First-principles data

compound & symmetry & method & density [g/cm³] & cohesive energy [eV/atom] & states at Fermi level [per eV per atom] \\
\hline
Ta$_{3}$Ge$_{2}$C$_{2}$ & R$\bar{3}$m & DFT (r2SCAN) & 12.29 & 7.10 & 0.278 \\